Calculated properties

Q: What does r2SCAN and r2SCAN+rVV10 give for ZnBeTe2 (I-42d)?
A: The clamped-ion dielectric permittivity ε(∞) is 7.39, the vibrational part of the static dielectric constant is 1.98, the refr. index is 2.72, the birefringence δ is 0.029, the normal-incidence reflectance below the band gap is 0.214 and the optical polarizability is 16.3 Å³ per formula unit.

Task: estimate the r²SCAN result for Al3As4In (#215).
Answer: clamped-ion dielectric permittivity ε(∞) 8.98, vibrational part of the static dielectric constant 2.22, refr. index 3.00, birefringence δ 0.000, normal-incidence reflectance below the band gap 0.250 and optical polarizability 33.5 Å³ per formula unit